With HSE06, we obtain for Al1 Mg3 Pd4 in Im-3m, cubic (remark: doubtful: it includes the strain energy of another functional's geometry) an energy of mixing from PdAl and PdMg in the Pm-3m structure of -6.449 meV/atom.